Calculated properties

When Cs1 F5 Si1 (Imm2, orthorhombic) is calculated with HSE06, the cell volume per atom is 25.9 Å3/atom.
We ran HSE06 on Be1 Mn1 O2 (Pna2_1, orthorhombic) and found that its theoretical E_gap is 3.81 eV.
When Al1 Mn2 O6 Rb1 (Cmcm, orthorhombic) is calculated with r2SCAN+rVV10 (remark: the magnetic order is undecided), the maximum on-site magnetic moment is 2.55 μB, the saturation magnetisation μ_0M_s is 0.50 T and the energy advantage of parallel spin alignment over the best alternative arrangement is 0.0 meV per magnetic atom.
We ran HSE06 on P1 S1 Sc1 Zn1 (P6_3mc, hexagonal) and found that its theoretical E_gap is 1.32 eV.
We ran r2SCAN on Ge1 Ni1 Pd1 (P-62m, hexagonal) and found that its cell volume per atom is 13.4 Å3/atom.
We ran PBE on Ge1 Hf1 Ir1 Ta2 (P4/nmm, tetragonal) and found that its cell volume per atom is 17.8 Å3/atom.
We ran PBE on Co1 Ga3 (Pnma, orthorhombic) and found that its magnetic moment per atom is 0.00 μB/atom.
When In1 La1 Rh1 (P-62m, hexagonal) is calculated with PBE, the cell volume per atom is 23.6 Å3/atom.
When Eu1 H4 Mg1 (Cmc2_1, orthorhombic) is calculated with r2SCAN, the calculated density is 4.27 g/cm³, the energy relative to competing phases is -4 meV atom⁻¹ and the cohesive energy (E_coh) is 2.69 eV per atom.
When Cs3SbS4 (P-421c) is calculated with r2SCAN, the calculated density is 3.53 g/cm³ and the cohesive energy (E_coh) is 3.14 eV per atom.
When pre-perovskite lead titanate (I4/m, tetragonal) is calculated with PBE, the calculated density is 6.58 g/cm³, the energy relative to competing phases is -23 meV atom⁻¹ and the cohesive energy (E_coh) is 5.83 eV per atom. As measured, PbTiO3 (P4mm) has a density of 7.94 g/cm³.
When Cr1 O6 Ta1 Ti1 (P4_2nm, tetragonal) is calculated with PBE, the calculated density is 6.37 g/cm³, the energy relative to competing phases is 14 meV atom⁻¹ and the cohesive energy (E_coh) is 6.69 eV per atom.